First-principles data

According to harmonic transition-state theory on optB88-vdW//rev-vdW-DF2, the dissociation of adsorbed Nb(CH₃)₃Cl₂ into adsorbed Nb(CH₃)₂Cl₂ and CH₃ on the Si-terminated NbSi₂(101̄2) surface (remark: the same calculation in rev-vdW-DF2 missed its lab check on barriers; the surface itself rearranges) has a log10 of the backward rate constant in s⁻¹ (300 °C, per site at unit coverages) of -2.6. At the harmonic transition-state theory on RPBE//rev-vdW-DF2 level, SiBr₃N(CH₃)₂* → SiBr₂N(CH₃)₂* + Br* on the Si-terminated (101̄1) surface of hexagonal MoSi₂ (remark: the surface itself rearranges; the saddle is mainly another motion than the bond's breaking) shows a log10 of the backward rate constant in s⁻¹ (300 °C, per site at unit coverages) of -0.7.